Simulation summary

AlCdLa₃S₇ in P6₃, neutral vacant S site (Vac(S)) (site 1 of 3), 24-atom simulation cell, with respect to the elemental phases
functional: HSE06 hybrid DFT
formation energy E_f: 4.22 eV

AuNaSe₂ in P2₁/c, neutral He interstitial (Heᵢ), 32-atom simulation cell, with respect to the elemental phases
functional: SevenNet-l3i5+D3(BJ) (machine-learned potential)
formation energy E_f: 0.19 eV

InPdZr₆ in Pm3̄, neutral Zr antisite on the In site (Zr(In)), 32-atom simulation cell, with respect to the elemental phases
functional: HSE06 hybrid DFT
remark: doubtful: it includes the strain energy of another functional's geometry
formation energy E_f: 1.79 eV

ZrTiCu2Si4 in P4mm, neutral Cu-on-Zr antisite, 32-atom cell, from the pure elements
functional: MS0
remark: doubtful: it includes the strain energy of another functional's geometry
formation energy E_f: 3.85 eV

SnInLaCa in F4̄3m, neutral Ca antisite on the Sn site (Ca(Sn)), 32-atom simulation cell, with respect to the elemental phases
functional: DFT-LDA
remark: doubtful: it includes the strain energy of another functional's geometry
formation energy E_f: 0.44 eV

LiFePO4 in Cmcm, neutral O vacancy (3-fold site), 28-atom cell, from the pure elements
functional: TM
remark: doubtful: it includes the strain energy of another functional's geometry
formation energy E_f: 7.82 eV

Ba₅SbP₂ in Fmmm, neutral vacant Ba site (Vac(Ba)) (4-fold site), 32-atom simulation cell, with respect to the elemental phases
functional: vdW-DF-cx
remark: doubtful: it includes the strain energy of another functional's geometry
formation energy E_f: 1.49 eV

W₃V₂Ta in P4/mmm, neutral C interstitial (Cᵢ), 24-atom simulation cell, with respect to the elemental phases
functional: r2SCAN+SOC
formation energy E_f: -0.46 eV

Fe₄CaSb₁₂ in Im3̄, neutral Ca interstitial (Caᵢ), 34-atom simulation cell, with respect to the elemental phases
functional: r2SCAN+rVV10
remark: doubtful: it includes the strain energy of another functional's geometry
formation energy E_f: -0.27 eV

Ta₃TiMg₃N₈ in R3̄m, neutral Mg interstitial (Mgᵢ), 30-atom simulation cell, with respect to the elemental phases
functional: rev-vdW-DF2
remark: doubtful: it includes the strain energy of another functional's geometry
formation energy E_f: -2.84 eV

HfZrCSb in P-3m1, neutral C interstitial, 32-atom cell, from the pure elements
functional: r2SCAN+SOC
remark: doubtful: it includes the strain energy of another functional's geometry
formation energy E_f: 1.96 eV

CoLaC in P4₂/mmc, neutral vacant C site (Vac(C)), 24-atom simulation cell, with respect to the elemental phases
functional: r2SCAN meta-GGA
formation energy E_f: 0.96 eV